crystal; case; functional; remark; result
clean Cu(111) surface; "C atom (in C6H6N; bonded to H and 2 C; one of 4 alike) of the adsorbed product of the step aniline → NHPh* + H* (aniline dissociates at a bond to H), adsorbate coverage of 1.14 per nm²"; r2SCAN ΔSCF on r2SCAN+rVV10 geometries; "its lab check passed, but had no case like this; the product may have lower forms"; E_B(C 1s) (E_F = 0, calibrated to one experimental line) 284.18 eV
bare RuAl(110); "C atom (in C8H10O2Ru; bonded to 3 C and Ru; one of 2 alike) of reacted tricarbonyl(2,3-dimethylbutadiene)ruthenium (split into C8H10O2Ru (on Al and Ru) and CO (on Ru)), coverage 1.00 per nm²"; r2SCAN ΔSCF on r2SCAN+rVV10 geometries; "its lab check passed, but had no case like this; other products may be lower; a charge-transfer final state, so the main line may lie higher"; E_B(C 1s) (E_F = 0, calibrated to one experimental line) 284.34 eV
clean Rh(111) surface; "C atom (bonded to H and 2 C, and to Rh of the surface; one of 2 alike) of intact adsorbed MgCp2, adsorbate coverage of 1.01 per nm²"; RPBE ΔSCF on r2SCAN+rVV10 geometries; "its lab check passed, but had no case like this; partly dissociated, with a bond stretched by over 18%; at best metastable, as a reacted form is lower"; E_B(C 1s) (E_F = 0, calibrated to one experimental line) 283.97 eV
hydroxylated anatase TiO2(001) surface (4.7 terminal OH/nm²); C atom (bonded to H, O and 2 C) of intact adsorbed iPrOH, adsorbate coverage of 0.78 per nm²; PBEsol ΔSCF on r2SCAN+rVV10 geometries; the real surface's full reconstruction is left out; C 1s BE (vs. E_vac of the adsorbate-free surface, one-point calibration to experiment) 292.07 eV
HfO2 (amorphous, 6.7 surface OH per nm²); "C atom (bonded to 3 H and N; one of 3 alike) of intact adsorbed NMe3, adsorbate coverage of 0.84 per nm²"; PBEsol ΔSCF on r2SCAN+rVV10 geometries; "its lab check passed, but had no case like this; one small patch, and a learned potential made the glass"; C 1s BE (vs. E_vac of the adsorbate-free surface, one-point calibration to experiment) 290.26 eV
SiO2 (amorphous, 4.1 surface OH per nm²); "C atom (in C3H9Si; bonded to 3 H and Si; one of 3 alike) of the adsorbed product of the step O-H* + SiMe3Cl → O-SiMe3* + HCl, adsorbate coverage of 0.69 per nm²"; HSE06 ΔSCF on r2SCAN+rVV10 geometries; "its lab check passed, but had no case like this; one small patch, and a learned potential made the glass; the surface is metastable, as it has a lower form; the product may have lower forms"; C 1s BE (vs. E_vac of the adsorbate-free surface, one-point calibration to experiment) 289.79 eV
amorphous Al2O3 with 7.2 OH per nm²; C atom (bonded to 3 H and C) of intact adsorbed Si(nPr)Cl3, coverage 0.90 per nm²; PBEsol ΔSCF on r2SCAN+rVV10 geometries; "its lab check passed, but had no case like this; one small patch, and a learned potential made the glass; the surface is metastable, as it has a lower form; at best metastable, as a reacted form is lower; a bond of the surface opens"; C 1s BE (vs. E_vac of the adsorbate-free surface, one-point calibration to experiment) 289.75 eV
gaseous (3-dimethylaminopropyl)dimethylindium (InMe2(dmp)); C atom (bonded to 2 H, N and C), gas phase, single molecule; RPBE ΔSCF on r2SCAN+rVV10 geometries; its lab check passed, but lacked some of these elements; "C 1s BE (vs. E_vac, one-point calibration to experiment) 291.32 eV; C 1s chemical shift referenced to the carbon atom bonded to 4 H in the free CH4 molecule 0.48 eV"
gaseous bis(tert-butylimido)bis(dimethylamido)molybdenum (Mo(NtBu)2(NMe2)2); "C atom (bonded to N and 3 C; one of 2 alike), gas phase, single molecule"; RPBE ΔSCF on r2SCAN+rVV10 geometries; its lab check passed, but lacked some of these elements; "C 1s BE (vs. E_vac, one-point calibration to experiment) 290.92 eV; C 1s chemical shift referenced to the carbon atom bonded to 4 H in the free CH4 molecule 0.08 eV"
2×1-reconstructed Si(100) slab with both atoms of every dimer singly F-terminated; "C atom (bonded to 3 H and N; one of 2 alike) of intact adsorbed SiMe3(NMe2), adsorbate coverage of 0.85 per nm²"; PBEsol ΔSCF on r2SCAN+rVV10 geometries; its lab check passed, but had no case like this; C 1s BE (vs. E_vac of the adsorbate-free surface, one-point calibration to experiment) 291.95 eV
O-terminated TiN(111) (1 ML of O on the sites of the next N layer, with H on one third of the O atoms); "C atom (in C6H19N2Si, which has no bond to the surface; bonded to 3 H and N; C-N 1.49 Å; one of 3 alike) of reacted SiMe2(NMe2)2 (turned into C6H19N2Si (with H from the slab, with no bond to the surface)), adsorbate coverage of 1.08 per nm²"; r2SCAN ΔSCF on r2SCAN+rVV10 geometries; "its lab check passed, but had no case like this; an idealized termination; other products may be lower; the hole is probably overscreened in this small cell; a charge-transfer final state, so the main line may lie higher"; E_B(C 1s) (E_F = 0, calibrated to one experimental line) 287.59 eV
OH-terminated m-ZrO2(-111) (4.5 bridging OH nm⁻²); "C atom (in C9H24HfN3; bonded to 2 H, N and C; one of 3 alike) of the adsorbed product of the step O-H* + Hf(NEtMe)4 → O-Hf(NEtMe)3* + HNEtMe, adsorbate coverage of 0.75 per nm²"; HSE06 ΔSCF on r2SCAN+rVV10 geometries; "its lab check passed, but had no case like this; the product may have lower forms"; C 1s BE (vs. E_vac of the adsorbate-free surface, one-point calibration to experiment) 290.19 eV
O-covered Ir(111) (0.25 ML, fcc sites, 2×2); "C atom (in C4F5; bonded to F and 2 C, and to Ir of the surface; one of 2 alike) of reacted hexafluorobutadiene (split into F (on Ir) and C4F5 (on Ir and O)), adsorbate coverage of 0.98 per nm²"; RPBE ΔSCF on r2SCAN+rVV10 geometries; "its lab check passed, but had no case like this; other products may be lower"; E_B(C 1s) (E_F = 0, calibrated to one experimental line) 285.62 eV
Mo(110)-(2×1)-O (θ = 1/2, 3-fold hollow sites); "C atom (bonded to 3 H and C; one of 3 alike) of intact adsorbed tBuCOOH, adsorbate coverage of 0.89 per nm²"; r2SCAN ΔSCF on r2SCAN+rVV10 geometries; "its lab check passed, but had no case like this; the hole is probably overscreened in this small cell; a charge-transfer final state, so the main line may lie higher"; E_B(C 1s) (E_F = 0, calibrated to one experimental line) 285.62 eV
clean CoSi2(111) with the surface stacking sequence Si/Co/Si; "C atom (bonded to 3 H and C; C-C 1.53 Å; one of 2 alike) of intact adsorbed AlEt3, adsorbate coverage of 0.91 per nm²"; r2SCAN ΔSCF on r2SCAN+rVV10 geometries; "its lab check passed, but had no case like this; at best metastable, as a reacted form is lower"; E_B(C 1s) (E_F = 0, calibrated to one experimental line) 283.87 eV
bare amorphous InGaZnO4; "C atom (in C4H10In; bonded to 2 H, C and In; one of 2 alike) of reacted InEt3 (split into C4H10In (on O) and C2H5 (on In)), coverage 0.86 per nm²"; r2SCAN ΔSCF on r2SCAN+rVV10 geometries; "its lab check passed, but had no case like this; one small patch, and a learned potential made the glass; other products may be lower"; C 1s BE (vs. E_vac of the adsorbate-free surface, one-point calibration to experiment) 289.65 eV